DFT results

Within HSE, substitutional S on the Br site in monoclinic Tl2ZrCl4Br2 [#12] (1 out of 8) is found to have an a-axis lattice constant of 13.48 Å, a b-axis lattice constant of 7.202 Å, a length of lattice vector c of 7.741 Å, an average distance from the dopant site to its nearest neighbor of 2.551 Å and an atomic volume change ΔΩ/Ω0 of 0.386 %. The neutral Te vacancy (next to 1 Ca and 5 La) in orthorhombic CaLa3Te4 [#65] (supercell size: 32 atoms) was studied in r²SCAN, where its average displacement of first-nearest-neighbor atoms away from the defect site equals -0.026 Å and its maximum change in position of a host atom equals 0.060 Å. F substituting for O (site 1 of 2) in NaLa2TaO6 [R3] (1 in 24) was studied in HISS, where its calculated largest energy gap near the Fermi level equals 4.590 eV, its calculated HOMO-LUMO gap equals 2.055 eV, its total magnetization of the cell equals 1 μ_B and its maximum local spin moment equals 0.378 μ_B. Within MACE-MPA-0 (machine-learned potential), a (100)-oriented tetragonal ordered Mg0.2Cd0.4Hg0.4Se surface [#119] (thickness t = 6.5 Å) is found to have a surface formation energy of 0.25 J/m². Within r²SCAN, substitutional S on the O site (site 3 of 6) in alpha-CuI2O6 (1 out of 24) is found to have an a-axis lattice constant of 5.626 Å, a b-axis lattice constant of 5.317 Å, a length of lattice vector c of 9.291 Å, an average of the 2 shortest interatomic distances from the doping site of 2.267 Å and an atomic volume change ΔΩ/Ω0 of 4.421 %. Within HSE, monoclinic Y2ScAlO6 [#12] is found to have an a-axis lattice constant of 9.324 Å, a b-axis lattice constant of 5.382 Å and a length of lattice vector c of 5.374 Å. Within PET-OMat-S (machine-learned potential), a (010)-oriented monoclinic Ti2WCu4Al surface [#11] (thickness t = 5.0 Å) is found to have a surface formation energy of 1.91 J/m². Substitutional Pb on the Mg site (3-fold site) in rhombohedral Ba6Mg7 [#166] (1 out of 14) was studied in DFT-LDA, where its electronic density of states near the Fermi level (within about 0.4 eV) equals 0.969 states/eV per atom. Within HSE, the neutral Zr vacancy in trigonal ZrNb2MoN4 [#156] (supercell size: 32 atoms) is found to have an electronic density of states near the Fermi level (within about 0.4 eV) of 0.151 states/eV per atom. Within HSEsol, tetragonal Ti2FePt [#123] is found to have an electronic density of states near the Fermi level (within about 0.4 eV) of 0.543 states/eV per atom. Within GGA-PBEsol, Ta2WSi2 [P4/mbm] is found to have an atomic volume of 15.0 Å³/atom. The (110) surface of CoNi3Cu2 [P4mm] (3.5 Å film) was studied in DFT-LDA (remark: doubtful: it includes the strain energy of another functional's geometry), where its surface formation energy equals 2.90 J/m². Within r²SCAN, a (11-20)-oriented rhombohedral AgRu surface [#166] (thickness t = 8.1 Å) is found to have a WF of 4.26 eV. Within GGA-PBEsol, monoclinic CuWO3F2 [#11] is found to have a maximum local spin moment of 0.679 μ_B. Within PET-OMat-S+D3(BJ) (machine-learned potential), tetragonal Ga2SiTe [#122] is found to have a stiffness matrix element C44 of 38.26 GPa, a frequency of the highest optical mode at Γ in the computed cell of 404.1 1/cm, a ν_VRH of 0.264, a polycrystalline longitudinal sound velocity of 4.388 km s⁻¹, a transverse wave speed cT in a polycrystalline solid of 2.486 km s⁻¹ and a θD from elastic constants of 278.9 K. Within HISS, tetragonal CrRu5Si4 [#123] (remark: not the ground state) is found to have a net spin moment of 0.27 μ_B/atom. Within r²SCAN+D3(BJ)-ATM, Ti3C2O [C2/m] is found to have an atomic volume of 9.9 Å³/atom. a (010)-oriented orthorhombic YSc2PtGa3Ge2 surface [#38] (thickness t = 11.9 Å) was studied in r²SCAN+SOC (remark: doubtful: it includes the strain energy of another functional's geometry), where its surface formation energy equals 0.87 J/m². The neutral Zr vacancy in monoclinic ordered SrZr0.5Ti0.5O3 [#12] (relative to the pure elements, supercell of 40 atoms) was studied in HSE (remark: doubtful: it includes the strain energy of another functional's geometry), where its formation energy E_f equals 17.50 eV. Substitutional Au on the W site in tetragonal WGe2 [#139] (1 out of 9) was studied in optB88-vdW, where its electronic density of states near the Fermi level (within about 0.4 eV) equals 0.308 states/eV per atom. Substitutional C on the N site in trigonal Li2UN2 [#164] (1 out of 18) was studied in GGA-PBEsol, where its substitution energy E_sub equals 2.31 eV. Substitutional Ga on the Zn site in triclinic La13Zn2 [#2] (1 out of 4) was studied in HSE12, where its electronic density of states near the Fermi level (within about 0.4 eV) equals 1.002 states/eV per atom. A neutral F interstitial in SnTe [P-3m1] (36-atom cell, Te-rich) was studied in PET-MAD-S 1.6 (machine-learned potential), where its formation energy E_f equals -2.51 eV. zeta′-Au5Sn was studied in HSE03, where its electronic density of states near the Fermi level (within about 0.4 eV) equals 0.227 states/eV per atom.